Simulation summary

Calculations on Cu<sub>2</sub>RhTi<sub>3</sub> (P4/mmm) with MACE-MPA-0 (machine-learned potential) yield a V/N of 14.7 Å³/atom.
Calculations on Pt<sub>16</sub>BiSb (C2/m) with GFN1-xTB (tight binding) yield a V/N of 17.0 Å³/atom.
Calculations on CaCdV<sub>2</sub>O<sub>7</sub> (C2) with MACE-MPA-0 (machine-learned potential) yield a V/N of 15.2 Å³/atom.
With rigid-ion Morse (force field), we obtain for ordered Sr<sub>1.5</sub>Ca<sub>0.5</sub>GeO<sub>4</sub> (Amm2) a V/N of 12.8 Å³/atom.